Computed values

crystal  system  theory  remark  isotropic ⁹¹Zr HFCC [MHz]
baddeleyite (ZrO2)  defect pair of Cl substituting for O and an O vacancy (Cl_O–V_O), charge -2, spin 1/2, on the O site with 4 Zr at a mean 2.21 Å and the O site with 3 Zr at a mean 2.09 Å, about C1 symmetry, nucleus: Zr with 7 O at 2.05 to 2.40 Å, 5.65 Å from the atom with the most spin  HSE06  hardly checked against measurements for such a metal; much of the isotropic part may be the PAW potential's error; the isotropic part is numerically unsure by about 3 MHz; the orbital term is left out, and may be large; the isotropic part lacks core polarization  -13.2